DFT results

silver dicyanamide (space group Cmcm)
functional: HSE06+D3(BJ)
calculated smallest direct gap: 4.419 eV

Ag2SiS3 (space group P21/c), uniaxially strained by +3% along [010]
functional: r2SCAN meta-GGA
calculated smallest direct gap: 1.966 eV